DFT results

GeLaMn (P4/nmm, tetragonal), neutral Mn-on-La antisite (Mn(La)), 24 atoms per supercell by DFT-HSE06 → net spin magnetisation per cell 34.37 μ_B, highest spin moment of any atom 4.214 μ_B
Np₂Se₅ (P4₂/nmc, tetragonal), neutral vacancy on the Se sublattice (V(Se)) (4-fold site), 28 atoms per supercell by TM (remark: doubtful) → net spin magnetisation per cell 28 μ_B
Hf₃O₈V (C2/m, monoclinic), neutral vacancy on the O sublattice (v(O)) (site 1 of 3), 36 atoms per supercell by DFT-HSE06 → net spin magnetisation per cell 5 μ_B, highest spin moment of any atom 1.626 μ_B
Al₅As₃Ga₂P₄ (R3m, rhombohedral), neutral vacancy on the Al sublattice (V(Al)) (site 1 of 5), 42 atoms per supercell by DFT-PBEsol (remark: doubtful: it relaxed to a cell whose proportions differ from the given one's by over 8%) → net spin magnetisation per cell 1.36 μ_B, highest spin moment of any atom 0.201 μ_B